DFT results

monoclinic AlAg (space group C2/m, No. 12), under biaxial strain of +1% in the (100) plane by PBE → longest distance from Ag to its first shell of neighbours 3.018 Å, strain normal to the (100) plane -1.477 %
AgPd6AuSn4 (space group C2/m), -1% biaxial strain in the (001) plane by PBEsol → longest distance from Ag to its first shell of neighbours 3.143 Å, strain normal to the (001) plane 1.587 %
orthorhombic Ag3In3SnSb (space group Pmm2, No. 25), -2.4% uniaxial deformation along [010] by PBEsol → longest distance from Ag to its first shell of neighbours 3.174 Å, mean transverse strain 0.971 %
AuAg12In3 (space group Pmmm), +0.8% uniaxial strain along [010] by r2SCAN → longest distance from Ag to its first shell of neighbours 3.023 Å, mean transverse strain -0.277 %
orthorhombic MgAgCu (space group Imma, No. 74) by PBEsol → longest distance from Ag to its first shell of neighbours 3.074 Å
orthorhombic Ag2CuSn (space group Pmm2, No. 25), under biaxial strain of +2% in the (010) plane by PBE → longest distance from Ag to its first shell of neighbours 3.069 Å, strain normal to the (010) plane -1.942 %
monoclinic Ni3Ag3Sn2 (space group Pm, No. 6), under biaxial strain of +2% in the (001) plane by PBEsol → longest distance from Ag to its first shell of neighbours 3.290 Å, strain normal to the (001) plane -1.821 %
orthorhombic Ag3Cu3Sn2 (space group Pmm2, No. 25) by PBEsol → longest distance from Ag to its first shell of neighbours 3.014 Å
orthorhombic Ag5CuSn2 (space group Pmm2, No. 25), under biaxial strain of +1.5% in the (001) plane by PBEsol → longest distance from Ag to its first shell of neighbours 3.046 Å, strain normal to the (001) plane -1.597 %
orthorhombic AgIn2Sn2 (space group Fmm2, No. 42), pressure: 1 GPa by PBEsol → longest distance from Ag to its first shell of neighbours 3.536 Å, change in volume -1.703 %
orthorhombic Rb2AgSb (space group Cmcm, No. 63), under biaxial strain of +1.6% in the (100) plane by PBEsol → longest distance from Ag to its first shell of neighbours 2.684 Å, strain normal to the (100) plane -0.646 %
orthorhombic Ag3Sn by PBEsol → longest distance from Ag to its first shell of neighbours 3.003 Å
orthorhombic AgNS2 (space group Imm2, No. 44), pressure: 8 GPa by r2SCAN+D3(BJ) → longest distance from Ag to its first shell of neighbours 2.114 Å, change in volume -15.58 %
monoclinic AgCu5Sn2 (space group Pm, No. 6), under biaxial strain of -1% in the (010) plane by PBEsol → longest distance from Ag to its first shell of neighbours 2.875 Å, strain normal to the (010) plane 1.198 %
orthorhombic AuAg2Bi2 (space group Cmce, No. 64), pressure: 1 GPa by r2SCAN → longest distance from Ag to its first shell of neighbours 3.010 Å, change in volume -1.392 %
monoclinic Ag2TeO3 (space group C2/m, No. 12), -2% uniaxial deformation along [100] by PBEsol → longest distance from Ag to its first shell of neighbours 2.447 Å, mean transverse strain 0.774 %
orthorhombic Cu2AuAg (space group Pmm2, No. 25), under biaxial strain of -0.5% in the (001) plane by PBEsol → longest distance from Ag to its first shell of neighbours 2.784 Å, strain normal to the (001) plane 0.547 %
orthorhombic Ag2O3 (space group Fdd2, No. 43), +2.4% uniaxial deformation along [001] by PBE → longest distance from Ag to its first shell of neighbours 2.074 Å, mean transverse strain -0.628 %
orthorhombic PtNiAgCu5 (space group Pmm2, No. 25), -0.75% uniaxial deformation along [001] by PBEsol → longest distance from Ag to its first shell of neighbours 2.737 Å, mean transverse strain 0.321 %
monoclinic AgCuS2 (space group P2_1/c, No. 14), under biaxial strain of -1.2% in the (001) plane by PBE → longest distance from Ag to its first shell of neighbours 2.517 Å, strain normal to the (001) plane 1.325 %
monoclinic LiAgP2S6 (space group C2, No. 5), under biaxial strain of -1.5% in the (010) plane by PBEsol → longest distance from Ag to its first shell of neighbours 2.590 Å, strain normal to the (010) plane 1.641 %
orthorhombic CoAu2Ag (space group Pmm2, No. 25), under biaxial strain of +1% in the (001) plane by PBE → longest distance from Ag to its first shell of neighbours 2.915 Å, strain normal to the (001) plane -1.341 %
monoclinic NiAgCu2 (space group P2_1/m, No. 11), under biaxial strain of -1% in the (010) plane by PBEsol → longest distance from Ag to its first shell of neighbours 2.688 Å, strain normal to the (010) plane 1.090 %
orthorhombic Ag3Cu3Bi2 (space group Pmm2, No. 25), under biaxial strain of -1.5% in the (001) plane by PBE → longest distance from Ag to its first shell of neighbours 3.400 Å, strain normal to the (001) plane 2.435 %
dyscrasite (Ag3Sb) (space group Pmm2, No. 25), under biaxial strain of -1% in the (100) plane by r2SCAN → longest distance from Ag to its first shell of neighbours 3.235 Å, strain normal to the (100) plane 1.440 %
orthorhombic AgCuAl2 (space group Pmm2, No. 25) by r2SCAN → longest distance from Ag to its first shell of neighbours 2.864 Å
monoclinic CoAu2AgSn4 (space group P2/m, No. 10), -1% uniaxial deformation along [010] by PBEsol → longest distance from Ag to its first shell of neighbours 2.824 Å, mean transverse strain 0.390 %
AgInSTe (space group I212121) by PBEsol → longest distance from Ag to its first shell of neighbours 2.761 Å
monoclinic AgBiO2 (space group C2/m, No. 12), +2.4% uniaxial deformation along [001] by PBEsol → longest distance from Ag to its first shell of neighbours 2.041 Å, mean transverse strain -0.567 %
orthorhombic Ag3AuCu2Sn2 (space group Amm2, No. 38), pressure: 10 GPa by PBEsol → longest distance from Ag to its first shell of neighbours 2.912 Å, change in volume -7.165 %
AgCu2Sn (space group Amm2), +2% biaxial strain in the (100) plane by PBEsol → longest distance from Ag to its first shell of neighbours 3.121 Å, strain normal to the (100) plane -2.081 %
orthorhombic Ag9InSnBi (space group Amm2, No. 38) by PBEsol → longest distance from Ag to its first shell of neighbours 3.113 Å